Calculated properties

DD-RSH-CAM run on Bi3SbTe6 (R-3m), Si on Te's site, an ordered alloy, on the 6c site with 3 Bi neighbours at a mean 3.07 Å (remark: a charge may not be stable; spin-orbit coupling matters here, and is left out; this method missed its lab check) finished: transition level above valence band (+4/0) = 0.08 eV, transition level below conduction band (+4/0) = 0.49 eV
HISS run on beta-Si₃N₄ (P6₃/m, #176), Mg on the Si site complexed with Ti on the Si site (Mg_Si–Ti_Si), net spin 1 μB at charge -1 and 0 μB at charge -2 (remark: such values missed their lab check) finished: vertical emission energy if radiative (electron capture at charge -1) = 3.77 eV, vertical photoionization energy (electron release from charge -2) = 5.77 eV, vertical emission energy if radiative (hole capture at charge -2) = 0.85 eV, vertical photoionization energy (hole release from charge -1) = 2.86 eV
PBEsol ΔSCF on r2SCAN geometries run on HfZrO₄ (hafnium zirconium oxide) (Pc, #7), N on the O site complexed with Y on the Hf site (N_O–Y_Hf), polar orthorhombic phase, Hf and Zr in alternate (001) planes, charge 0, on the O site with 2 Zr at 2.04 to 2.16 Å and 1 Hf at 2.13 Å, atom: Zr with 6 O at 2.06 to 2.25 Å and 1 N at 2.15 Å, 2.2 Å from the defect (remark: such values missed their lab check, which had only other elements) finished: core-level Zr 3d binding-energy shift (relative to the perfect crystal) = -0.31 eV
rev-vdW-DF2 run on the reaction CHCCHCCHO* → CHCCHCCO* + H* on Rh(100) finished: C-H distance in the transition state (breaking bond) = 1.32 Å, magnitude of the transition state's imaginary frequency (rigid slab) = 311 cm-1, net Bader charge on the adsorbate in the transition state = -0.66 e, zero-point correction to the forward barrier = -0.15 eV
ωB97M-V/SMD//B3LYP-D4 run on the aqueous cleavage of the Si-Si bond of Si(OH)3-SiH2CH3 (a cluster model of carbon-doped silicon) by F⁻, 3 further explicit waters, etchant at 1 mol/L, associative path (remark: this method missed its lab check) finished: gas-phase electronic part of the Gibbs energy barrier at 25 °C = -98.9 kJ/mol, continuum solvation part of the Gibbs energy barrier at 25 °C = 100.5 kJ/mol, zero-point part of the Gibbs energy barrier at 25 °C = 12.1 kJ/mol, thermal enthalpy part of the Gibbs energy barrier at 25 °C = -4.7 kJ/mol, entropic (-TΔS) part of the Gibbs energy barrier at 25 °C = 64.9 kJ/mol
r2SCAN+rVV10 run on α-cristobalite SiO2(101) with 4.9 single silanols per nm², reaction O-Ta(NMe2)4* + H2O + H2O → O-Ta(NMe2)3(OH)* + HNMe2 + H2O (co-reactant's ligand exchange; following O-H* + Ta(NMe2)5 → O-Ta(NMe2)4* + HNMe2; the grafted Ta is bonded to one O of the surface), 1.63 nm² cell finished: highest occupied level of the slab (before the step, relative to vacuum) = -5.08 eV, lowest unoccupied level of the slab (before the step, relative to vacuum) = -1.26 eV, change in the cell's outward dipole (at the transition state, from the surface before the step) = 0.07 e Å
r2SCAN on HSE06 geometries run on monoclinic HfO2 (P21/c), C on O's site next to Zr on Hf's site, charge -1, spin 1/2, on the O site with 4 Hf at a mean 2.20 Å, about C1 symmetry, nucleus: C with 3 Hf at 2.15 to 2.27 Å and 1 Zr at 2.18 Å, part of the defect and with the most spin (remark: this charge is never the stable one) finished: net spin on the atom (in its Voronoi cell) = 0.686 electrons
CCSD(T)//ωB97X-D3(BJ) run on CF₃CHFCF₂ + F⁺ + 2e⁻ channel in the electron ionization of gas-phase CF₃CHFCF₃, parent molecule: 1,1,1,2,3,3,3-heptafluoropropane finished: thermochemical threshold energy at 0 K = 22.64 eV
HSE06 on r2SCAN+rVV10 geometries run on tetragonal (P42/nmc) phase of HfO₂ doped with Eu on 18.8% of cation sites, with 4.69% of the O sites vacant for charge compensation, stress-free, one quasi-random Hf26Eu6O61 cell (remark: not checked against measurements; the polar phase is strongly distorted; a more distorted form of the stress-free polar phase is lower; the tetragonal cell is distorted, and is tetragonal only on average; nearer to cubic than to tetragonal; 4f levels left out) finished: highest filled level relative to the polar Pca21 phase's (aligned at the anions) = 0.05 eV, lowest empty level relative to the polar Pca21 phase's (aligned at the anions) = 0.20 eV
r2SCAN+rVV10 run on a-C:H with a hydrogen content of 36 at.% (simulation cell C₉₆H₅₄), reaction C=C + HCl → C(Cl)-CH of one molecule with one C=C bond, at one 1.32 Å bond picked as typical, with the attacked C bonded to 3 C, and the double bond's other C to 1 H and 2 C at angles of 117° and 122° to the bond (remark: this method missed its lab check on reaction energies; the glass is a bond-switching model) finished: free energy of reaction (each gas at 1 bar, 25 °C) = 1.20 eV, free energy of reaction (each gas at 1 bar, 400 °C) = 1.84 eV, free energy of reaction (each gas at 1 bar, 900 °C) = 2.67 eV
DD-PBE0 on HSE06 geometries run on diamond cubic Si, substitutional Ga complexed with substitutional Pt (Ga_Si–Pt_Si), charge 0, spin 1/2, about Cs symmetry, nucleus: Si with 3 Si at 2.34 to 2.36 Å and 1 Ga at 2.39 Å, 4.01 Å from the atom with the most spin finished: net spin on the atom (in its Voronoi cell) = 0.041 electrons
r2SCAN with a full core hole run on amorphous indium gallium oxide with an atomic In:Ga ratio of 2:1, O atom (neighbours Ga at 1.90 Å (which has 4 O), In at 2.12 Å (6 O), In at 2.17 Å (6 O), In at 2.26 Å (6 O)), defect-free, quenched sample 6, 1 eV broadening, energy scale calibrated to ZnO's measured peak (remark: not checked against measurements; a learned potential made the glass) finished: peak cross-section of the O K-edge absorption (1st of 3 peaks) = 1.28 Mb, peak cross-section of the O K-edge absorption (2nd of 3 peaks) = 1.10 Mb, peak cross-section of the O K-edge absorption (3rd of 3 peaks) = 0.38 Mb
HSE06 run on zinc-blende GaP (F-43m), Ti on Ga's site, charge 0, spin 1/2, about D2 symmetry, nucleus: P with 4 Ga at 2.36 Å, 5.96 Å from the atom with the most spin, mean of 4 alike finished: net spin on the atom (in its Voronoi cell) = -0.002 electrons, net p spin on the atom (in its PAW sphere) = -0.001 electrons
HSE06 run on diamond-cubic Ge (Fd-3m), In on Ge's site next to P on Ge's site, at the measured lattice, charge 0, C3v symmetry, local vibrational mode: the highest of 2, 2-fold degenerate finished: harmonic wavenumber (64-site cell, one k-point) = 358 cm-1
ωB97M-V//r2SCAN+rVV10 run on LiF(100), reaction Li(N2H4)* + F* → Li vacancy + LiF(N2H4)(g) at a top Li atom (originally bonded to 5 F), 1.18 nm² cell (remark: not checked against measurements) finished: desorption energy of the etch product = 3.59 eV
HSE06 on r2SCAN geometries run on amorphous InGaZnO_x (In/Ga/Zn molar ratio 4/1/1), O atom (bonded to 3 In; 3.23 Å from the defect) at an O vacancy (charge 0; the missing O was bonded to 4 In; nearest metals In at 1.6 Å, In at 1.9 Å, In at 2.0 Å, In at 2.7 Å and In at 3.6 Å) (remark: such values missed their lab check; a learned potential made the glass) finished: quadrupole coupling C_Q of ¹⁷O = 5.67 MHz